Simulation summary

[rev-vdW-DF2] cyclo[CH₂CH₂CH₂CHCH]* → cyclo[CH₂CH₂CHCHCH]* + H* on the Ni/Si-terminated NiSi(010) surface (axes b < a < c) (remark: this method missed its lab check; the saddle has no imaginary mode on a rigid slab; the barrier may be too low, as DFT didn't follow the whole path): activation energy from the adsorbed reactant = 1.16 eV, transition-state energy relative to the gas-phase reactant = -0.78 eV
[rev-vdW-DF2] reaction chd* → cyclo[CH2CHCHCHCHCH]* + H* on Mo(110) precovered with 2.3 (Cp) per nm², 1.75 nm² cell, chd: 1,3-cyclohexadiene (remark: this method missed its lab check on clean surfaces' barriers): activation energy from the adsorbed reactant = 0.18 eV
[RPBE//rev-vdW-DF2] the reaction Ta(CH3OH)(CH3O)3(NH2)* → Ta(CH3O)3(NH2)* + CH3OH* on N-terminated ε-TaN(10-11): activation energy from the adsorbed reactant = 0.31 eV
[optB88-vdW//rev-vdW-DF2] dissociation of adsorbed CH₃OH into adsorbed CH₃O and H on the Ir(111) surface precovered with 1.9 MeCp ligands per nm², supercell area of 1.61 nm² (remark: the same calculation in rev-vdW-DF2 missed its lab check on clean surfaces' barriers): activation energy from the adsorbed reactant = 0.67 eV, reverse activation barrier from the separately adsorbed products = 0.59 eV
[r2SCAN+rVV10//rev-vdW-DF2] reaction Rh(C2H4)2(acac)* → Rh(CH3C(O)CHC(CH2)O)(C2H4)2* + H* on Rh(111) precovered with 10.2 Si per nm², 1.57 nm² cell, acac: acetylacetonate (remark: the same calculation in rev-vdW-DF2 missed its lab check on clean surfaces' barriers; the surface itself rearranges; a bond is so stretched that an adsorbate may be little more than its pieces; an adsorbed state may be short-lived; the slab's lower magnetic state isn't used): activation energy from the adsorbed reactant = 1.11 eV
[rev-vdW-DF2] reaction Al(iPr-amd)* → Al* + iPr-amd* on Al/Cu-terminated η2-CuAl(001) (axes b < c < a), iPr-amd: N,N'-diisopropylacetamidinate (remark: this method missed its lab check): activation energy from the adsorbed reactant = 0.63 eV
[optB88-vdW//rev-vdW-DF2] reaction Zr(CH3)2Cp2* → Zr(cyclo[CCHCHCHCH])(CH3)2(Cp)* + H* on Al-terminated D023-ZrAl3(110) (remark: the same calculation in rev-vdW-DF2 missed its lab check): activation energy from the adsorbed reactant = 0.80 eV, transition-state energy relative to the gas-phase reactant = -0.03 eV
[RPBE//rev-vdW-DF2] reaction Co(acac)2* → Co(acac)* + acac* on Co/Si-terminated CoSi(100) precovered with 1.9 acac per nm², 1.56 nm² cell, acac: acetylacetonate (remark: a lower path may have been missed; only an estimate, as no saddle converged; the reactant is unbound in this method, so this means little): activation energy from the adsorbed reactant = 3.12 eV
[rev-vdW-DF2] reaction Ni(CH3C(O)CHC(CH2)O)(acac)* → Ni(acac)* + CH3C(O)CHC(CH2)O* on Al-terminated NiAl(100), acac: acetylacetonate (remark: this method missed its lab check; the barrier may be far too high, as the path may not begin at the reactant's lowest pose): activation energy from the adsorbed reactant = 0.77 eV
[RPBE//rev-vdW-DF2] splitting of surface-bound Si₂H₆ into adsorbed SiH₃SiH₂ and one hydrogen adatom on the silicon-terminated (101̄2) face of TaSi₂ precovered with 15.7 fluorine atoms per square nanometer, supercell area of 1.53 nm² (remark: the surface itself rearranges; the layer rearranges into a lower form than its reference; it may split as it lands; the layer has a lower arrangement that the search missed; counts from the reactant's rearranged layer; the search may have missed a lower arrangement of the layer; may include a further rebuilding of the surface; the reactant is unbound in this method, so this means little): activation energy from the adsorbed reactant = 0.95 eV
[rev-vdW-DF2] the reaction Al(CH3)3* → Al(CH3)2* + CH3* on Al-terminated Al3Ta(110) precovered with 17.2 Al per nm², 1.4 nm² cell (remark: this method missed its lab check on clean surfaces' barriers; the surface itself rearranges): activation energy from the adsorbed reactant = 0.21 eV, reverse activation barrier from the separately adsorbed products = 0.28 eV, transition-state energy relative to the gas-phase reactant = -0.50 eV
[RPBE//rev-vdW-DF2] reaction Ru(cymene)(chd)* → Ru(cymene)* + chd* on Ru(0001) precovered with 5.0 O per nm², 1.59 nm² cell, chd: 1,3-cyclohexadiene, cymene: p-cymene (remark: the barrier may be too high, as the path starts above the reactants' lowest state; the path may rise further; only an estimate, as no saddle converged; the reactant is unbound in this method, so this means little): activation energy from the adsorbed reactant = 2.24 eV
[rev-vdW-DF2] reaction AlCpCl* → Al(Cp)* + Cl* on Al/Ru-terminated RuAl(110) (remark: this method missed its lab check; an adsorbate's ring lies on the surface, and has nearly left its metal): activation energy from the adsorbed reactant = 0.42 eV
[optB88-vdW//rev-vdW-DF2] dissociation of adsorbed Pt(CH₃C(O)CHC(CH₂)O)(acac) into Pt(acac)* and CH₃C(O)CHC(CH₂)O* on Pt(111), acac: acetylacetonate (remark: the same calculation in rev-vdW-DF2 missed its lab check; DFT didn't follow the whole path; the saddle is mainly another motion than the bond's breaking): activation energy from the adsorbed reactant = 1.09 eV
[RPBE//rev-vdW-DF2] surface reaction Si₃H₈* → SiH₃SiH₂SiH₂* + H* over MnP-structured RhSi(011), Si-terminated, axes b < a < c, with a preadsorbed F density of 10.1 per nm², supercell area of 1.58 nm² (remark: the surface itself rearranges; the layer rearranges into a lower form than its reference; the layer has a lower arrangement that the search missed; counts from the reactant's rearranged layer; may include a further rebuilding of the surface; a lower path, on which other bonds change too, may exist; the barrier may be too low, as DFT didn't follow the whole path; DFT didn't follow the whole path; the reactant is unbound in this method, so this means little): activation energy from the adsorbed reactant = 0.47 eV
[rev-vdW-DF2] reaction Ni(CH2CHCH2)(Cp)* → Ni(Cp)* + CH2CHCH2* on Si-terminated NiSi2(111) precovered with 5.2 H per nm², supercell area of 1.15 nm² (remark: this method missed its lab check on clean surfaces' barriers; the layer rearranges into a higher form than its reference, and a lower one may exist; DFT didn't follow the whole path): activation energy from the adsorbed reactant = 0.52 eV, transition-state energy relative to the gas-phase reactant = -1.03 eV, transition-state destabilization relative to the clean surface, both energies referenced to the gas (positive = less stable) = 0.38 eV